- K4HfCS6 (space group Imm2), (0 1 0) surface plane, 5.7 Å thick layer: LDA computed energy gap 1.89 eV